First-principles data

low-density amorphous InGaZnO$_{4}$ (5.53 g/cm³), O atom (neighbours Ga at 1.86 Å (which has 4 O), In at 2.10 Å (4 O), In at 2.12 Å (5 O); 2.66 Å from the defect) at an O vacancy holding one H (charge 0; as H on metal; the missing O was bonded to 1 In, 1 Ga and 1 Zn; nearest metals Ga at 1.7 Å, Zn at 2.2 Å, In at 2.3 Å, Ga at 2.8 Å and Ga at 3.3 Å) / HSE06 on r²SCAN geometries (remark: a learned potential made the glass; it may ionize in a larger cell; this form is never the stable one in HSE06) / s-orbital spin population in the atom's PAW sphere 0.010 electrons / p-orbital spin population in the atom's PAW sphere 0.061 electrons